Computed values

Calculations on Pt8LaSrB2 [P6/mmm] with r2SCAN meta-GGA yield an electric field gradient Vzz at B of -0.29 ×10²¹ V/m², an absolute value of the nuclear quadrupole coupling constant of boron of 0.286 MHz and a maximum boron nuclear quadrupole resonance (NQR) frequency of 0.143 MHz.